Simulation summary

- ZrSnSe4, neutral Sn vacancy in a sheet, 36-atom cell, from the pure elements: DFT-PBE (remark: doubtful) formation energy 2.6 eV
- Al2NP (R3m), (11-20) surface, 8.6 Å film: DFT-HSE06 computed minimum direct band gap 1.803 eV
- SnGeSi (Ima2), (100) surface, 4.1 Å film, hydrogen-capped: DFT-PBEsol electron affinity χ 3.1 eV
- CdZn5S3Se3 (P3m1): DFT-PBE computed largest energy gap near the Fermi level 0.831 eV, computed energy of the lowest unoccupied state relative to the highest occupied state 0.831 eV
- NaLaNi4Si2 (P-6m2), point defect La_i^{0}, 32-site supercell, all Δμ = 0 relative to the elemental phases: DFT-r2SCAN formation energy -1.9 eV
- Sn3Te2 (P2_1/m), (010)-oriented surface, slab thickness = 6.0 Å: DFT-PBEsol (remark: doubtful: it includes the strain energy of another functional's geometry) surface energy γ 0.3 J m-2
- YSc2InN4 (I-4m2), (100)-oriented surface, slab thickness = 11.6 Å: DFT-PBE (remark: doubtful: it includes the strain energy of another functional's geometry) surface energy γ 0.9 J m-2
- RuPt (P-6m2): DFT-PBEsol atomic volume 14 Å³ per atom